| compound | symmetry | case | method | remark | result |
|---|---|---|---|---|---|
| Zr on Mo's site beside an adatom of H in free-standing monolayer 2H-MoTe2 | - | - | rev-vdW-DF2 | the same atoms are lower as another defect; such values missed their lab check | (0/+) charge transition level above the VBM -0.18 eV; (0/+) charge transition level below the CBM 1.29 eV; absolute (+1/0) transition level (vacuum level = 0) -5.26 eV; (-/0) charge transition level above the VBM 0.39 eV; (-/0) charge transition level below the CBM 0.71 eV; absolute (0/-1) transition level (vacuum level = 0) -4.69 eV |
| tetragonal (P42/nmc) ZrO2 with Al on 12.5% of the cation sites and Mo on 6.25% of the cation sites | - | stress-free, one quasi-random Zr26Al4Mo2O64 cell | r²SCAN+rVV10 | this method missed its lab check; the monoclinic phase is strongly distorted; the tetragonal cell is distorted, and is tetragonal only on average | energy above the monoclinic phase -12.3 meV per formula unit |
| H-terminated Ge(001)-(2×1) except at the reaction site | - | reaction F* + H* → HF(g) (recombinative desorption) at facing atoms of two dimer rows (Ge-F and Ge-H), 2.56 nm² surface cell | rev-vdW-DF2//r²SCAN+rVV10 | r2SCAN+rVV10 missed its lab check on barriers; a state with two lone dangling bonds may have a lower, spin-polarized form | E_a 1.78 eV; barrier for the back reaction of the adsorbed products 0.38 eV; overall activation energy, largest rise from any state to a later one, with desorption included 1.86 eV |
| Hf-O bond breaking by HF(aq) plus H3O⁺(aq) in HfO2 modeled as a Hf(OH)3-OHf(OH)3 cluster | - | extra explicit H2O: 3, etchant: 1 mol/L, preassociated, pathway: metal binds incoming ligand first | ωB97M-V/C-PCM//B3LYP-D4 | this method missed its lab check; the change with temperature is unreliable; the metal has fewer neighbors than in many solids, so may react far more easily than its film; the metal may hold too few waters; ωB97M-V's barriers on metals are below measured ones; forms with a further bridge, which can be much lower, were left out | per-bond log10 TST rate (rate in s⁻¹) for 1 M preassociated etchant at T = 80 °C 5.5 |
| hexagonal boron nitride | - | C–vacancy defect pair (CN–VN), experimental lattice parameters, q = +1, S = 1/2, approximately Cs symmetry | HSE06 | - | summed spin population Σρ(B) 0.14 electrons; summed spin population Σρ(C) 0.60 electrons; summed spin population Σρ(N) 0.27 electrons |
| ZrSiO4 | I41/amd | Al on Si's site next to a vacancy of O, charge +2, spin 1/2, about C1 symmetry | DD-PBE0 on HSE06 geometries | - | summed spin population Σρ(Al) 0.00 electrons; summed spin population Σρ(O) 1.02 electrons; summed spin population Σρ(Si) 0.00 electrons; summed spin population Σρ(Zr) -0.02 electrons |
| rearranged form of bare monoclinic ZrO2(001), after replacing 11.2 O per nm² by S | - | reaction O(surface) + 1/2 S2(g) → S(surface) + 1/2 O2(g), 1.07 nm² surface cell | HSE06//r²SCAN+rVV10 | not checked against measurements; a rebuilt layer, which a real surface needn't reach | cumulative average reaction energy up to this coverage, starting from zero 1.97 eV |
| the product complex of the gas-phase protolysis HfCl3F + HCl → HfCl4 + HF | - | singlet | ωB97X-D3(BJ) | - | ΔS(298 K, 1 bar) relative to separated reactants -125.8 J/(mol K); net Hirshfeld charge on the first reactant moiety -0.03 e |